First-principles data

Compound  Space group  Functional  Result
ScNiCuIn  F-43m  DFT-r2SCAN  ε2^inter(3 eV) 8.6; ε2^inter(5 eV) 8.3
La5RhGa2  Pbam  DFT-r2SCAN  ε2^inter(3 eV) 9.4; ε2^inter(5 eV) 7.0
BaRhInGe  P4/nmm  DFT-r2SCAN  ε2^inter(0.5 eV) 30; ε2^inter(0.75 eV) 34; ε2^inter(1 eV) 25; ε2^inter(1.25 eV) 22; ε2^inter(1.5 eV) 18; ε2^inter(2 eV) 9.7
Sc3CSb  Cmcm  DFT-r2SCAN  ε2^inter(3 eV) 12; ε2^inter(5 eV) 9.4
SrPdBi  Pnma  r2SCAN+rVV10  ε2^inter(0.5 eV) 26; ε2^inter(0.75 eV) 24; ε2^inter(1 eV) 19; ε2^inter(1.25 eV) 11; ε2^inter(1.5 eV) 6.8; ε2^inter(2 eV) 6.3
GdCu4Au  F-43m  DFT-r2SCAN  ε2^inter(3 eV) 12; ε2^inter(5 eV) 7.5
CuAuSe4  P2/c  DFT-r2SCAN  ε2^inter(3 eV) 10; ε2^inter(5 eV) 7.7
YMg7  Fm-3m  DFT-r2SCAN  ε2^inter(3 eV) 8.5; ε2^inter(5 eV) 1.9
CaNi4Ga4  P4_2/nmc  DFT-r2SCAN  ε2^inter(3 eV) 11; ε2^inter(5 eV) 7.5
MnFeIr6  P4/mmm  DFT-r2SCAN  ε2^inter(0.5 eV) 177; ε2^inter(0.75 eV) 108; ε2^inter(1 eV) 64; ε2^inter(1.25 eV) 60; ε2^inter(1.5 eV) 54; ε2^inter(2 eV) 38
HfZr3N  Pm-3m  DFT-r2SCAN  ε2^inter(3 eV) 18; ε2^inter(5 eV) 6.9
ZrW5Mo6  Immm  DFT-r2SCAN  ε2^inter(0.5 eV) 73; ε2^inter(0.75 eV) 32; ε2^inter(1 eV) 31; ε2^inter(1.25 eV) 34; ε2^inter(1.5 eV) 33; ε2^inter(2 eV) 23
Ba2Cu4GaGe3  P-4m2  DFT-r2SCAN  ε2^inter(3 eV) 10; ε2^inter(5 eV) 6.5
Tb4ZrAl15  R-3m  DFT-r2SCAN  ε2^inter(0.5 eV) 72; ε2^inter(0.75 eV) 53; ε2^inter(1 eV) 45; ε2^inter(1.25 eV) 30; ε2^inter(1.5 eV) 28; ε2^inter(2 eV) 26
HfTa4B6  Cmmm  DFT-r2SCAN  ε2^inter(3 eV) 13; ε2^inter(5 eV) 11
Ba2Ag2In  C2/m  DFT-r2SCAN  ε2^inter(3 eV) 6.2; ε2^inter(5 eV) 3.3
SrScAsH2  Cmcm  DFT-r2SCAN  ε2^inter(3 eV) 10; ε2^inter(5 eV) 5.4
Sr3PtAl3Ge2  P-62m  DFT-r2SCAN  ε2^inter(3 eV) 12; ε2^inter(5 eV) 5.9
Sc2GaAlC  P4/mmm  DFT-r2SCAN  ε2^inter(3 eV) 15; ε2^inter(5 eV) 7.9
Ca2PdIn8  P4/mmm  DFT-r2SCAN  ε2^inter(0.5 eV) 87; ε2^inter(0.75 eV) 78; ε2^inter(1 eV) 63; ε2^inter(1.25 eV) 42; ε2^inter(1.5 eV) 40; ε2^inter(2 eV) 19
Sc2Ir5Sb  Pbam  DFT-r2SCAN  ε2^inter(0.5 eV) 43; ε2^inter(0.75 eV) 44; ε2^inter(1 eV) 34; ε2^inter(1.25 eV) 30; ε2^inter(1.5 eV) 31; ε2^inter(2 eV) 33
La2Au  C2/m  DFT-r2SCAN  ε2^inter(0.5 eV) 96; ε2^inter(0.75 eV) 67; ε2^inter(1 eV) 46; ε2^inter(1.25 eV) 38; ε2^inter(1.5 eV) 33; ε2^inter(2 eV) 19
Na2PdP  Cmcm  DFT-r2SCAN  ε2^inter(3 eV) 6.2; ε2^inter(5 eV) 6.2
Ca6Au5Sb  Immm  DFT-r2SCAN  ε2^inter(0.5 eV) 56; ε2^inter(0.75 eV) 30; ε2^inter(1 eV) 23; ε2^inter(1.25 eV) 18; ε2^inter(1.5 eV) 17; ε2^inter(2 eV) 13
Ti2RuPd  P4/mmm  DFT-r2SCAN  ε2^inter(0.5 eV) 58; ε2^inter(0.75 eV) 54; ε2^inter(1 eV) 31; ε2^inter(1.25 eV) 19; ε2^inter(1.5 eV) 14; ε2^inter(2 eV) 17
Zr3InN  P4/mbm  DFT-r2SCAN  ε2^inter(3 eV) 14; ε2^inter(5 eV) 7.0
BaAsN  C2/m  r2SCAN+rVV10  ε2^inter(0.5 eV) 16; ε2^inter(0.75 eV) 16; ε2^inter(1 eV) 8.1; ε2^inter(1.25 eV) 4.5; ε2^inter(1.5 eV) 4.2; ε2^inter(2 eV) 6.0
Pd2Zn3In  P6/mmm  DFT-r2SCAN  ε2^inter(0.5 eV) 71; ε2^inter(0.75 eV) 27; ε2^inter(1 eV) 14; ε2^inter(1.25 eV) 9.4; ε2^inter(1.5 eV) 8.5; ε2^inter(2 eV) 9.4
Zr3Rh2PdZnIn2  Amm2  DFT-r2SCAN  ε2^inter(0.5 eV) 74; ε2^inter(0.75 eV) 33; ε2^inter(1 eV) 30; ε2^inter(1.25 eV) 21; ε2^inter(1.5 eV) 21; ε2^inter(2 eV) 24
Ta5Ru6Sn  P2/m  DFT-r2SCAN  ε2^inter(0.5 eV) 37; ε2^inter(0.75 eV) 23; ε2^inter(1 eV) 24; ε2^inter(1.25 eV) 28; ε2^inter(1.5 eV) 30; ε2^inter(2 eV) 28
Ag7Zn5Sn  Imm2  DFT-r2SCAN  ε2^inter(0.5 eV) 128; ε2^inter(0.75 eV) 88; ε2^inter(1 eV) 63; ε2^inter(1.25 eV) 39; ε2^inter(1.5 eV) 37; ε2^inter(2 eV) 26
PtIn2Bi2Se2  C2/m  r2SCAN+rVV10  ε2^inter(0.5 eV) 22; ε2^inter(0.75 eV) 17; ε2^inter(1 eV) 14; ε2^inter(1.25 eV) 12; ε2^inter(1.5 eV) 11; ε2^inter(2 eV) 17